According to DFT-HSE06, Tutton salt Cs2Cr(SO4)2·6H2O has a magnitude of the largest Cr magnetic moment within atomic spheres of 3.20 μ_B. According to r2SCAN+U, LiMn2O2(SO4)2 [P1] has a cell volume per atom of 11.5 Å³/atom. According to DFT-r2SCAN, Fe3B4 [#71] has a real part of the dielectric function at 633 nm of 4.6 and an optical dielectric constant (imaginary part, 633 nm) of 18. At the DFT-r2SCAN level, SrGa [Cmcm] shows a real part of the dielectric function at 633 nm of 0.25 and an optical dielectric constant (imaginary part, 633 nm) of 11. At the r2SCAN shifted to the HSE06 gap level, NaPbScF6 [#163] shows a refractive index at 589 nm (E ⊥ c) of 1.58 and a c-axis refractive index at 589 nm of 1.57. At the DFT-r2SCAN level, Ba2Al2Ge2P [#12] shows an enthalpy of formation of -0.67 eV/atom. According to DFT-HSE06, CoCr2Se3S [Cm] has a theoretical VBM–CBM gap of 1.48 eV. According to DFT-r2SCAN, Sc2RhSi3 [P63/mmc] has a shear modulus of 72.8 GPa, a modulus of elasticity of 183 GPa, a Poisson's ratio ν of 0.25, a density of 4.58 g/cm^3, a modulus of hydrostatic compression of 115 GPa and a universal elastic anisotropy index of 0.52. According to DFT-r2SCAN, Ho3Ni6Ga2 [#229] has an average Ho Bader charge of 1.31 e, an average Ni Bader charge of -0.55 e and an average Ga Bader charge of -0.29 e. At the DFT-HSE06 level, MgCdSeS [#160] shows a theoretical minimum direct energy gap of 2.34 eV, a theoretical fundamental gap including spin–orbit effects of 2.20 eV and a theoretical direct gap E_g,dir with spin-orbit coupling included of 2.20 eV. According to r2SCAN+rVV10, CaSc2Te4 [Cmcm] has an enthalpy of formation of -1.54 eV/atom. At the DFT-r2SCAN level, Sr5Ni2Zn5 [#12] shows an abs. cross section per particle volume (small sphere in water, 400–700 nm) of 28 μm²/μm³ and an abs. cross section per particle volume (small sphere in water, 700–1350 nm) of 6.8 μm²/μm³. According to DFT-r2SCAN, CaAu4In2Al [#166] has an unscreened plasma frequency of 6.00 eV, a √⟨v_F²⟩ of 9.82 ×10⁵ m/s, a product of resistivity and mean free path of 13.9 ×10⁻¹⁶ Ω m², a lowest plasma frequency ω_p of 4.33 eV, a Drude plasma energy (maximum over directions) of 6.69 eV and a resistivity–mean free path product along the best axis of 11.6 ×10⁻¹⁶ Ω m². According to DFT-r2SCAN, ThCr2Si2-type CeNi2As2 has an electric field gradient V_zz at Ni of 1.75 ×10²¹ V/m², a Ni quadrupolar asymmetry parameter η_Q of 0.03, a size of the Ni NMR quadrupolar coupling C_Q of 6.84 MHz, a highest Ni NQR frequency of 3.42 MHz, an electric field gradient V_zz at As of 15.1 ×10²¹ V/m² and an As quadrupolar asymmetry parameter η_Q of 0.00. At the r2SCAN+U+rVV10 level, CoSnF6·6H2O [P-1] shows an energy above the convex hull of 0.0 meV per atom, a density of 2.47 g/cm^3 and an energy of formation including the spin-orbit interaction of -1.569 eV/atom. At the r2SCAN+rVV10 level, HfTe6Cl6 [#57] shows an electric field gradient V_zz at Hf of -10.7 ×10²¹ V/m², a Hf quadrupolar asymmetry parameter η_Q of 0.24, a size of the Hf NMR quadrupolar coupling C_Q of 869 MHz and a highest Hf NQR frequency of 185 MHz.